DFT results

crystal & space group & functional & magnetization M [μB/atom] \\
\hline
Na2ZnSiSe4 & I-4 & r2SCAN+rVV10 & 0.0 \\